Ga7AlP3As5 in Cm, substitutional S impurity at the P site (site 3 of 3), on 1 of 6 sublattice sites | SevenNet-0 (machine-learned potential) | energy of substitution -0.24 eV
BaAu2SnSb in I-4m2, (100) surface plane, 9.4-Å-thick slab | r2SCAN+D3(BJ)-ATM | surface energy γ 0.74 J m-2
PbSnO3 (lead metastannate) in C2/m, (110) surface plane, 12.7-Å-thick slab | WC (remark: doubtful: it includes the strain energy of another functional's geometry) | surface energy γ 0.66 J m-2
La2CrO6 in C2/c, (001) surface, 8.0 Å film | optB88-vdW | ionisation energy 5.37 eV
Cd2HgTe3 in Pmn21, (010) surface, 13.8 Å film | mBEEF | calculated smallest direct gap 1.293 eV
PbBiO2F in P2_1/m, (100) surface plane, 12.3-Å-thick slab | HSE06 hybrid DFT | calculated energy gap 3.75 eV
CaZn4Al2 in I4/mmm, substitutional Cd impurity at the Al site, on 1 of 8 sublattice sites | HSE06 hybrid DFT | electronic DOS in a window of about ±0.4 eV centered on the Fermi energy 0.321 states/eV per atom
ZrSi3O8 in Cmmm, neutral Si vacancy (site 2 of 2), 24-atom cell | AM05 | net spin magnetization integrated over the cell 1.948 μ_B | highest spin moment of any atom 0.515 μ_B
AuBiTe in P2_13, (001) surface plane, 3.4-Å-thick slab | DFT (PBEsol) | surface energy γ 0.25 J m-2
hexagonal InGaO3 in P6_3/mmc, substitutional Be impurity at the Ga site, on 1 of 6 sublattice sites | HSE06 hybrid DFT | calculated gap between the highest occupied and lowest unoccupied levels 0.416 eV | highest spin moment of any atom 0.405 μ_B
Mg2Cd4SeTe5 in Pmm2, substitutional Au impurity at the Mg site (site 2 of 2), on 1 of 4 sublattice sites | r2SCAN meta-GGA | lattice parameter along the a axis 4.520 Å | lattice parameter b 4.523 Å | c-axis lattice parameter 19.57 Å | doped-site bond distance d_avg, averaged over the 4 nearest neighbours 2.743 Å | relative change in volume per atom -0.807 %
Co3Ni in Pm-3m, (111) surface plane, 6.0-Å-thick slab | r2SCAN meta-GGA | work function 4.95 eV
FePt3Ni12 in Fmmm, Au substituting for Ni (next to 8 Ni and 4 Pt), 1 in 24 | r2SCAN meta-GGA | lattice parameter along the a axis 7.290 Å | lattice parameter b 7.294 Å | c-axis lattice parameter 14.32 Å | doped-site bond distance d_avg, averaged over the 12 nearest neighbours 2.646 Å | relative change in volume per atom 2.003 %
alpha-sodium antimony disulfide, (001) surface plane, 11.3-Å-thick slab | r2SCAN meta-GGA | ionisation energy 4.93 eV
NiV2O6 (nickel metavanadate) in C2/c, (001) surface plane, 10.6-Å-thick slab | r2SCAN+rVV10 | ionisation energy 7.99 eV
BaPt2AsSb in P2_1/m, (010) surface plane, 9.3-Å-thick slab | DFT (PBEsol) (remark: doubtful: the cells may differ in a second way, such as a distortion that only some of them made, so their differences needn't come from the stated change) | surface energy γ 0.77 J m-2